{"compound": "amorphous InGaZnO4", "system": "24 In atoms, defect-free, quenched sample 3", "method": "r2SCAN with semicore states", "remark": "such values missed their lab check, which had only other elements; a learned potential made the glass", "all-site mean magnitude of C_Q (e²qQ/h) for ¹¹⁵In [MHz]": 219, "site-averaged magnitude of the ¹¹⁵In NMR quadrupolar coupling C_Q (12 sites with 5 O in the first coordination shell) [MHz]": 215, "site-averaged magnitude of the ¹¹⁵In NMR quadrupolar coupling C_Q (12 sites with 6 O in the first coordination shell) [MHz]": 222}
{"compound": "In-Ga-Zn oxide (amorphous, 1:3:6 metal atomic ratio)", "system": "O vacancy (charge +1; the missing O was bonded to 1 Ga and 3 Zn; nearest metals Zn at 2.1 Å, Zn at 2.2 Å, Zn at 2.5 Å, Ga at 2.5 Å and Ga at 3.1 Å)", "method": "HSE06 on r2SCAN geometries", "remark": "not checked against measurements; a learned potential made the glass; this form is never the stable one in HSE06", "rms width of the whole ESR spectrum from In, Ga and H hyperfine coupling [mT]": 50.2, "overall ESR hyperfine broadening from In, Ga and H nuclei (standard deviation σ, single dominant nucleus excluded) [mT]": 28.3, "spin participation ratio (as a fraction of a cell of about 150 atoms)": 0.048}
{"compound": "2H-MoS2", "system": "hydrogen interstitial defect, 2H polytype, at the measured lattice, charge 0, Cs symmetry, local vibrational mode: the 3rd highest of 3, a bend or wag of H across its bond to S", "method": "DFT (r2SCAN)", "mode kinetic energy fraction on the defect H": 0.95, "angle between the c axis and the displacement of the defect H atom [°]": 88}
{"compound": "reaction Mo((CH3)3CN)2* + O* → Mo(CH3C(CH2)(CH3)N)((CH3)3CN)* + OH* on Mo(110)", "method": "harmonic transition-state theory on r2SCAN+rVV10//rev-vdW-DF2", "remark": "the same calculation in rev-vdW-DF2 missed its lab check on barriers; a ligand is bound by another atom than usual", "log10(kf/s⁻¹) at 200 °C, per site at unit coverages": -0.9, "log10(kf/s⁻¹) at 300 °C, per site at unit coverages": 1.5, "log10(kf/s⁻¹) at 400 °C, per site at unit coverages": 3.2, "log10 of the backward rate constant in site⁻¹ s⁻¹ at 300 °C and unit coverages": 5.4}
{"compound": "gaseous Co(dmap)3", "system": "dmap: 1-dimethylamino-2-propoxo", "method": "PBE0-D3(BJ)", "remark": "a ground state's spin is unsure", "energy of the quintet relative to the triplet [kJ/mol]": -10.3, "triplet → BS singlet spin-state energy ΔE [kJ mol⁻¹]": 28.4}
{"compound": "amorphous SiO2 with 4.1 OH/nm²", "system": "reaction [C2H3O2]* + Ru(tmm)(CO)3 → [C2H3O2]Ru(tmm)(CO)2* + CO (Ru(tmm)(CO)3 = tricarbonyl(trimethylenemethane)ruthenium) at a full inhibitor layer of acetic acid (bound by AcOH + OH* → C2H3O2* + H2O; 3.4 per nm²), less one molecule per cell,, A = 1.45 nm², P = 10 Pa", "method": "transition-state theory on optB88-vdW//r2SCAN+rVV10", "remark": "not checked against measurements; an unconfirmed saddle; one patch of a glass that a learned potential made; the slab has a lower form; with estimated vibrations", "log10 of the site-normalized net reaction rate in s⁻¹ at 150 °C, with competing channels neglected": -14.3, "log10 of the site-normalized net reaction rate in s⁻¹ at 250 °C, with competing channels neglected": -11.8, "log10 of the site-normalized net reaction rate in s⁻¹ at 350 °C, with competing channels neglected": -10.1}
{"compound": "In-Ga-Zn oxide (amorphous, 1:1:4 metal atomic ratio)", "system": "O atom (bonded to 1 In, 2 Ga and 1 Zn at 1.89 to 2.17 Å), melt-quench model no. 3, without defects", "method": "HSE06 on r2SCAN geometries", "remark": "such values missed their lab check; a learned potential made the glass", "¹⁷O quadrupolar coupling constant C_Q [MHz]": 1.40}
{"compound": "amorphous Al2O3 with 7.2 OH/nm²", "system": "reaction [C2H3O2]* + Mo(MeCp)(CO)2(NO) → [C2H3O2]Mo(MeCp)(CO)(NO)* + CO (Mo(MeCp)(CO)2(NO) = dicarbonyl(methylcyclopentadienyl)(nitrosyl)molybdenum) at a full inhibitor layer of acetic acid (bound by AcOH + OH* → C2H3O2* + H2O; 5.4 per nm²), A = 1.11 nm², P = 10 Pa", "method": "transition-state theory on HSE06-D3(BJ)//r2SCAN+rVV10", "remark": "not checked against measurements; from a constrained structure, not a true saddle; one patch of a glass that a learned potential made; the reference layer relaxed to a lower form; the slab has a lower form; with estimated vibrations", "activation energy of the reaction from the adsorbed state, from the local Arrhenius slope at 250 °C [eV]": 1.65, "log10 of the rate constant from the adsorbed state in s⁻¹ at 250 °C": -4.1, "log10(k_−1/s⁻¹) for the reverse step at 250 °C": 8.9, "log10 of the reaction probability per impingement at T = 250 °C": -16.9}
{"compound": "a-SiCN:H (39 at.% H, Si36N22C28H54)", "system": "one Ne atom, bottleneck ring of one model cell (13 Si, 10 C, 3 N), center-to-nearest-atom distance 2 Å in the undisturbed glass, minimum contact distance 2.12 Å (Ne···H)", "method": "r2SCAN+rVV10", "remark": "the glass is a bond-switching model", "site-to-site jump distance across the barrier [angstrom]": 5.5, "maximum displacement of any glass atom between the initial and final states of the hop [angstrom]": 0.0, "diffusion barrier of that individual hop from its less stable site, with coarser settings [eV]": 0.26, "Em of that single hop from its lower-energy site (coarser settings) [eV]": 0.29}
{"compound": "polar orthorhombic Pca2₁ ZrO2 with Al on an Zr site paired with a vacant O site at the 180° domain wall on (100)", "system": "with the tetragonal pattern reversed and the polar layers in register, charge +1, defect at (0, 0, 0) and (-0.25, -0.25, 0.25) of the non-polar parent's cell, 3-fold O site, one defect per 51 Å² of wall", "method": "r2SCAN+rVV10", "remark": "not checked against measurements; uncorrected for its images' field, which can attract the wall", "absolute energy difference between the two domains [eV]": 0.010}
{"compound": "Pd/Si-terminated Fe2P-type Pd2Si(0001) under a thin melt-quenched SiO2 layer", "system": "layer of 39 atoms per nm², mean of 2 samples, cut with its top layer 1.75 Å above the next (Pd/Si) layer, termination variant 1, 145 Å² surface cell", "method": "PBEsol + Boltzmann transport", "remark": "the same calculation in r2SCAN missed its lab check on pure metals; a learned potential made the layer", "diffuse scattering fraction 1 - p (0 for specular scattering)": 0.673, "dρ/d(1/t) per surface in the thick-film limit [μΩ cm nm]": 34.83}
{"compound": "gas-phase reaction GaH2(NEt2) → GaH + HNEt2", "method": "transition-state theory on r2SCAN-D4//PBE0-D3(BJ)", "remark": "not checked against measurements", "log10 of the HPL rate constant k∞ in s⁻¹ at 200 °C": -11.4, "log10 of the HPL rate constant k∞ in s⁻¹ at 300 °C": -7.1, "log10 of the HPL rate constant k∞ in s⁻¹ at 400 °C": -4.0}